Simulation summary

cubic gold in Fm-3m, cubic, tensile loading in the [100] direction, uniaxial stress state by r²SCAN (remark: past the first instability in r2SCAN) → strain perpendicular to both the pulling direction and [010] at 7.5% axial extension -3.0 %
tetragonal tantalum trialuminide in I4/mmm, tetragonal, D0₂₂ structure, uniaxial compression along [100], other stresses relaxed by r²SCAN → transverse strain along [010] at 11% compressive strain 5.5 %, transverse strain along [010] at 11.6% compressive strain 6.0 %, transverse strain along [010] at 12% compressive strain 6.5 %, transverse strain along [010] at 12.5% compressive strain 7.0 %, transverse strain along [010] at 13% compressive strain 7.6 %, transverse strain along [010] at 14% compressive strain 9.4 %
cubic trinickel silicide in Pm-3m, cubic, L1_2 structure, uniaxial tension along [100], all other stress components relaxed by r²SCAN (remark: run without spin, though a magnetic state lies lower at the highest stress; past the first instability in r2SCAN) → strain perpendicular to both the pulling direction and [010] at 35% axial extension -5.6 %
cubic aluminium arsenide in F-43m, cubic, tensile loading in the [221] direction, uniaxial stress state by r²SCAN → strain perpendicular to both the pulling direction and [1-10] at 15% axial extension -5.6 %, strain perpendicular to both the pulling direction and [1-10] at 17.5% axial extension -6.5 %, strain perpendicular to both the pulling direction and [1-10] at 20% axial extension -7.3 %, strain perpendicular to both the pulling direction and [1-10] at 22.5% axial extension -7.9 %
hexagonal beryllium in P6₃/mmc, hexagonal, tensile loading in the [2-1-10] direction, uniaxial stress state by r²SCAN → transverse strain along [0001] at 13.8% tensile strain -1.4 %, transverse strain along [0001] at 14.4% tensile strain -1.6 %
MgF2 in P42/mnm, rutile-type structure, in tension along [100], other stresses relaxed by r²SCAN → transverse strain along [010] at 1% tensile strain -0.6 %, transverse strain along [010] at 2.5% tensile strain -1.5 %, transverse strain along [010] at 5% tensile strain -3.0 %, transverse strain along [010] at 7.5% tensile strain -4.4 %, transverse strain along [010] at 10% tensile strain -5.7 %, transverse strain along [010] at 12.5% tensile strain -7.0 %
cubic nickel disilicide in Fm-3m, cubic, CaF2-type, under uniaxial tensile stress along [111] by r²SCAN → strain perpendicular to both the pulling direction and [1-10] at 1% axial extension -0.2 %, strain perpendicular to both the pulling direction and [1-10] at 2.5% axial extension -0.6 %, strain perpendicular to both the pulling direction and [1-10] at 5% axial extension -1.3 %, strain perpendicular to both the pulling direction and [1-10] at 7.5% axial extension -2.0 %, strain perpendicular to both the pulling direction and [1-10] at 10% axial extension -2.5 %, strain perpendicular to both the pulling direction and [1-10] at 12.5% axial extension -3.0 %
hexagonal zinc monoxide in P6₃mc, hexagonal, wurtzite phase, tensile loading in the [2-1-10] direction under 8 GPa constant confining pressure, remaining stresses relaxed, stress and strain measured from the hydrostatically compressed state by r²SCAN → strain perpendicular to both the pulling direction and [0001] at 13.1% axial extension -8.3 %, strain perpendicular to both the pulling direction and [0001] at 13.8% axial extension -8.9 %, strain perpendicular to both the pulling direction and [0001] at 15% axial extension -9.7 %, strain perpendicular to both the pulling direction and [0001] at 17.5% axial extension -11.6 %
cubic diindium trioxide in Ia-3, cubic, bixbyite (Ia-3), pulled along [111], other stress components allowed to relax by r²SCAN → strain perpendicular to both the pulling direction and [2-1-1] at 13.3% axial extension -3.4 %, strain perpendicular to both the pulling direction and [2-1-1] at 15% axial extension -3.7 %, strain perpendicular to both the pulling direction and [2-1-1] at 17.5% axial extension -3.9 %
cubic indium monoarsenide in F-43m, cubic, compression ∥ [100], all other σ_ij = 0 by r²SCAN → transverse strain along [010] at 24% compressive strain 10.1 %, transverse strain along [010] at 26% compressive strain 11.0 %, transverse strain along [010] at 28% compressive strain 11.9 %, transverse strain along [010] at 30% compressive strain 12.8 %
trigonal hafnium(IV) sulfide in P-3m1, trigonal, 1T, tensile strain along [10-10] with all other stresses allowed to relax by r2SCAN+rVV10 → transverse strain along [-12-10] at 1% tensile strain -0.2 %, transverse strain along [-12-10] at 2.5% tensile strain -0.4 %, transverse strain along [-12-10] at 5% tensile strain -0.8 %, transverse strain along [-12-10] at 7.5% tensile strain -1.0 %, transverse strain along [-12-10] at 10% tensile strain -1.3 %, transverse strain along [-12-10] at 12.5% tensile strain -1.4 %
PtSi in Pnma, MnP-type structure, axes b < a < c, in tension along [100], other stresses relaxed by r²SCAN (remark: in r2SCAN the structure is unstable, or nearly so, even before it's strained) → transverse strain along [010] at 12.5% tensile strain -4.8 %, transverse strain along [010] at 13.8% tensile strain -5.2 %, transverse strain along [010] at 15% tensile strain -5.6 %
Mo3Al in Pm-3n, Cr3Si-type structure, in tension along [111], other stresses relaxed by r²SCAN → strain perpendicular to both the pulling direction and [1-10] at 1% axial extension -0.3 %, strain perpendicular to both the pulling direction and [1-10] at 2.5% axial extension -0.7 %, strain perpendicular to both the pulling direction and [1-10] at 5% axial extension -1.3 %, strain perpendicular to both the pulling direction and [1-10] at 7.5% axial extension -1.9 %, strain perpendicular to both the pulling direction and [1-10] at 10% axial extension -2.5 %, strain perpendicular to both the pulling direction and [1-10] at 12.5% axial extension -3.1 %
hexagonal cadmium monosulfide in P6₃mc, hexagonal, wurtzite phase, under uniaxial tensile stress in the [2-1-10] direction by r²SCAN → strain perpendicular to both the pulling direction and [0001] at 15% axial extension -8.8 %, strain perpendicular to both the pulling direction and [0001] at 15.6% axial extension -9.4 %, strain perpendicular to both the pulling direction and [0001] at 16.2% axial extension -9.9 %, strain perpendicular to both the pulling direction and [0001] at 17.5% axial extension -10.9 %, strain perpendicular to both the pulling direction and [0001] at 19.1% axial extension -12.5 %, strain perpendicular to both the pulling direction and [0001] at 19.5% axial extension -13.0 %
tetragonal pentatungsten trisilicide in I4/mcm, tetragonal, W₅Si₃-type, uniaxial tension along [001], other stress components relaxed by r²SCAN (remark: past the first instability in r2SCAN) → transverse strain along [100] at 37.5% tensile strain -6.1 %, transverse strain along [100] at 40% tensile strain -6.3 %, transverse strain along [100] at 42.5% tensile strain -6.6 %, transverse strain along [100] at 45% tensile strain -6.9 %
tetragonal dititanium nitride in P4₂/mnm, tetragonal, anti-rutile-type structure, in tension along [001], other stresses relaxed by r²SCAN → strain perpendicular to both the pulling direction and [100] at 15% axial extension -3.0 %, strain perpendicular to both the pulling direction and [100] at 17.5% axial extension -3.5 %, strain perpendicular to both the pulling direction and [100] at 20% axial extension -3.9 %, strain perpendicular to both the pulling direction and [100] at 22.5% axial extension -4.4 %, strain perpendicular to both the pulling direction and [100] at 25% axial extension -4.8 %, strain perpendicular to both the pulling direction and [100] at 27.5% axial extension -5.3 %
Ge in Fd-3m, ordered alloy with Si on 1 of 16 Ge sites, neutral Ge15Si cell of symmetry R3m, in tension along [111], other stresses relaxed by r²SCAN → transverse strain along [1-10] at 15% tensile strain -1.2 %, transverse strain along [1-10] at 17.5% tensile strain -1.4 %, transverse strain along [1-10] at 20% tensile strain -1.5 %
aluminium nitride in P6₃mc, hexagonal, ordered alloy with C substituting for 1 of 8 Al atoms, wurtzite, neutral Al₇CN₈ cell (Cm), pulled along [0001] with lateral and shear stresses relaxed to zero by r²SCAN (remark: the cell distorts with no load, and only one orientation of that was followed) → transverse strain along [-12-10] at 12.8% tensile strain -1.9 %, transverse strain along [-12-10] at 13.1% tensile strain -1.9 %, transverse strain along [-12-10] at 13.4% tensile strain -2.0 %, transverse strain along [-12-10] at 13.8% tensile strain -2.0 %
W in Im-3m, ordered alloy with Ni on 1 of 16 W sites, neutral W15Ni cell of symmetry Pm-3m, in tension along [100], other stresses relaxed by r²SCAN → strain perpendicular to both the pulling direction and [010] at 13.5% axial extension -4.3 %, strain perpendicular to both the pulling direction and [010] at 15% axial extension -4.9 %, strain perpendicular to both the pulling direction and [010] at 17.5% axial extension -5.9 %
titanium(III) nitride in Fm-3m, cubic, ordered alloy with Zr substituting for 1 of 8 Ti atoms, neutral Ti7ZrN8 cell of symmetry Fm-3m, in tension along [100], other stresses relaxed by r²SCAN → strain perpendicular to both the pulling direction and [010] at 15% axial extension -2.1 %, strain perpendicular to both the pulling direction and [010] at 17.5% axial extension -2.5 %, strain perpendicular to both the pulling direction and [010] at 20% axial extension -2.7 %
Ru in P63/mmc, ordered alloy with Rh on 1 of 16 Ru sites, neutral Ru15Rh cell of symmetry P-6m2, in tension along [0001], other stresses relaxed by r²SCAN → transverse strain along [2-1-10] at 1% tensile strain -0.2 %, transverse strain along [2-1-10] at 2.5% tensile strain -0.5 %, transverse strain along [2-1-10] at 5% tensile strain -1.0 %, transverse strain along [2-1-10] at 7.5% tensile strain -1.3 %, transverse strain along [2-1-10] at 8.8% tensile strain -1.5 %, transverse strain along [2-1-10] at 10% tensile strain -1.8 %
cubic scandium(III) nitride in Fm-3m, cubic, tensile loading in the [100] direction, uniaxial stress state by r²SCAN (remark: past the first instability in r2SCAN) → transverse strain along [010] at 20% tensile strain -2.8 %, transverse strain along [010] at 22.5% tensile strain -3.0 %, transverse strain along [010] at 25% tensile strain -3.1 %
Mo in Im-3m, ordered alloy with Ir on 1 of 16 Mo sites, neutral Mo15Ir cell of symmetry Pm-3m, in tension along [100], other stresses relaxed by r²SCAN → transverse strain along [010] at 12.5% tensile strain -3.7 %, transverse strain along [010] at 13.8% tensile strain -4.2 %, transverse strain along [010] at 15% tensile strain -4.8 %
cubic zinc telluride in F-43m, cubic, tensile loading in the [110] direction, uniaxial stress state by r²SCAN → transverse strain along [001] at 1% tensile strain -0.5 %, transverse strain along [001] at 2.5% tensile strain -1.4 %, transverse strain along [001] at 5% tensile strain -2.8 %, transverse strain along [001] at 7.5% tensile strain -4.3 %, transverse strain along [001] at 10% tensile strain -5.7 %, transverse strain along [001] at 12.5% tensile strain -7.5 %